Task: estimate the HSE06+D3(BJ) result for a S dopant on a Br site (S<sub>Br</sub>) (site 2 of 2) in Ba4 Br4 Ge1 in P-43m, No. 215 (x_S = 25%).
Answer: computed widest gap near the Fermi level 0.696 eV, computed gap between filled and empty levels 0.696 eV, net spin moment of the cell 1 μB and largest spin moment on one atom 0.275 μB

When Al0.5In0.5N (alloy, wurtzite, P63mc) is measured, the optical gap is 2.56 eV (film, sputtered on sapphire, degenerate n-type 10^20-10^21 cm-3, Burstein-Moss shifted).
Task: estimate the HSE06 result for Al1 In1 N2 in P3m1, No. 156.
Answer: computed widest gap near the Fermi level 1.666 eV and computed gap between filled and empty levels 1.666 eV